Calculated properties

compound  symmetry  functional  result  expt.
InAs2O6  P-31m, #162  r2SCAN+rVV10, from the Fermi surface  average plasma frequency ω_p 2.72 eV  -
Al2Si5C5N2  R3m  r2SCAN  mass density 3.23 g/cm³; energy relative to competing phases 33 meV per atom; E_coh per atom 6.23 eV per atom  -
TlRaO3  I4/mcm  r2SCAN  E_form -1.44 eV per atom  -
(10-12) lonsdaleite silicon surface  -  r2SCAN  surface energy per unit area 1.69 J m-2  Si (Fd-3m): surface energy 1.23 J/m² ({111} implied)